First-principles data

The reaction O(g) → O(surface) on initially bare Ir(111), after adsorbing 23.6 O per nm² (0.76 nm² cell) was studied in rev-vdW-DF2//r2SCAN+rVV10 (remark: r2SCAN+rVV10 missed its lab check; a rebuilt layer, which a real surface needn't reach; r2SCAN+rVV10's magnetism here may be an artefact), where its mean reaction energy (from zero up to this coverage) equals -4.20 eV. The reaction 1/2 F2(g) → F(surface) on initially bare Rh(100), after adsorbing 20.9 F per nm² (1.15 nm² cell) was studied in RPBE//r2SCAN+rVV10 (remark: r2SCAN+rVV10 missed its lab check; a rebuilt layer, which a real surface needn't reach; its electronic state is in doubt; r2SCAN+rVV10's magnetism here may be an artefact), where its mean reaction energy (from zero up to this coverage) equals -1.96 eV and its mean reaction energy (from 13.9 per nm² up to this coverage) equals -1.73 eV. Within r2SCAN+rVV10, the reaction HF(g) → HF(surface, split or whole) on GaN(0001), with OH on three in four of the top Ga atoms and H2O on the rest, after adsorbing 5.7 HF per nm² (1.05 nm² cell) (remark: not checked against measurements; a rebuilt layer, which a real surface needn't reach; the polar slab has an unscreened field; the starting surface has a lower form) is found to have a mean reaction energy (from zero up to this coverage) of -1.33 eV and a mean reaction energy (from 3.8 per nm² up to this coverage) of -0.92 eV. The reaction O(surface) + H2S(g) → S(surface) + H2O(g) on initially bare α-Al2O3(1-102), after replacing 1.6 O per nm² by S (simulation cell with a 1.22 nm² cross-section parallel to the surface) was studied in RPBE//r2SCAN+rVV10 (remark: not checked against measurements), where its mean reaction energy (from zero up to this coverage) equals 0.62 eV and its mean reaction energy (from 0.8 per nm² up to this coverage) equals 0.64 eV.